VNb2O5 in No. 29
functional: r²SCAN+U
heat of formation: -2.73 eV per atom

SnMg4O5 in No. 139
functional: r²SCAN+rVV10
ρ: 4.51 g/cm3
decomposition energy ΔEd (compound minus competing phases): 88 meV atom⁻¹
energy of cohesion: 5.12 eV per atom

CaLiAs in No. 62
functional: r²SCAN+rVV10
modulus of rigidity (G): 38 GPa
modulus of elasticity in tension: 90 GPa

W2K4OCl10 in No. 139
functional: r²SCAN+U+rVV10
modulus of rigidity (G): 11 GPa
modulus of elasticity in tension: 27 GPa

NbGaSbO5 in No. 2
functional: r²SCAN+rVV10
ρ: 5.98 g/cm3
decomposition energy ΔEd (compound minus competing phases): 90 meV atom⁻¹
energy of cohesion: 5.54 eV per atom

CuTaF8 in P21
functional: r²SCAN+rVV10
net magnetic moment μ: 0.00 Bohr magnetons per atom

ZrIn2BaSe6 in No. 166
functional: r²SCAN
heat of formation: -1.19 eV per atom

NbHfSi2 in No. 7
functional: r²SCAN
ρ: 8.33 g/cm3
decomposition energy ΔEd (compound minus competing phases): 74 meV atom⁻¹
energy of cohesion: 6.26 eV per atom
electronic density of states at the Fermi level N(EF): 0.38 per eV per atom

HgGeSe in P21/m
functional: r²SCAN+rVV10
computed band gap: 0.00 eV

Y2MgTe4 in Fd-3m
functional: r²SCAN
modulus of rigidity (G): 15 GPa
modulus of elasticity in tension: 41 GPa

C9S in No. 12
functional: r²SCAN+rVV10
average volume per atom: 10.4 Å³/atom

LiNa5B6O12 in No. 5, compare: mixture
functional: PBEsol against the same mixture relaxed again
ΔE vs. competing-phase mixture (PBEsol): 49 meV atom⁻¹

WNbTe4 in No. 2
functional: r²SCAN
net magnetic moment μ: 0.00 Bohr magnetons per atom

B4O3N2 in No. 43
functional: r²SCAN
ρ: 2.20 g/cm3
decomposition energy ΔEd (compound minus competing phases): 35 meV atom⁻¹
energy of cohesion: 6.75 eV per atom

Bi2Sb2PoTe2 in No. 166
functional: r²SCAN+rVV10
net magnetic moment μ: 0.00 Bohr magnetons per atom

PtLa2Ge2 in No. 141
functional: r²SCAN
heat of formation: -1.08 eV per atom